amorphous ZrO2 on amorphous Al2O3, Zr atom (bonded to 6 O at 2.03 to 2.22 Å; 3.3 Å from the defect's centre; 3.7 Å into the amorphous ZrO2 from the interface) at an O vacancy (charge -2; 4.2 Å into the amorphous ZrO2 from the interface) in a stack by HSE06 ΔSCF (remark: atoms' shifts narrowly missed their lab check; one small model of the interface) → Zr 3d core-level shift relative to the same atom in the defect-free structure -2.06 eV
β-Ga2O3 in C2/m, Li on Ga's site next to Zr on Ga's site, charge -1, on the Ga site with 6 O at 1.94 to 2.07 Å, atom: Zr with 6 O at 1.94 to 2.28 Å, part of the defect by HSE06 ΔSCF on r2SCAN geometries (remark: such values missed their lab check, which had only other elements) → ΔE_B(Zr 3d) relative to Zr_Ga (q = +1) -1.14 eV